Calculated properties

[SevenNet-0 (machine-learned potential)] ErAlO3 [R-3c]: average volume per atom = 10 Å3/atom
[r2SCAN+rVV10] CaCdO2 [P3121] (remark: doubtful): hole effective mass mh* harmonically averaged over directions = 3.653 mₑ
[r2SCAN+D3(BJ)] ZnN6 [P21/c], +1.5% uniaxial strain along [010], other dimensions held: mean nearest-neighbour (NN) spacing = 1.278 angstrom, minimum first-shell coordination distance d_min of Zn = 1.977 angstrom, maximum distance from Zn to its first-shell neighbors = 2.033 angstrom
[HISS] Zn3GaAlSe6 [R3m]: computed lowest direct bandgap = 0.441 eV, hole effective mass mh* harmonically averaged over directions = 0.324 mₑ
[v2-sregTM] cubic lanthanum ferrite: magnetic moment per atom = 0.7 μB/atom; vs measured: LaFeO3 (orthorhombic perovskite, Pnma): saturation moment per atom 0.0088 μB (single crystal, in a saturating field, weak ferromagnetic moment of canted antiferromagnet, bulk)
[HSE12] SnSi2 [I-4m2], at 6 GPa: computed band gap = 0.9 eV
[r2SCAN+D3(BJ)] TiSi₅C₆ [P3m1]: average volume per atom = 11 Å3/atom
[DFT (r2SCAN)] InAl4P5 [I-4m2] (remark: doubtful): electron band mass = 0.38 mₑ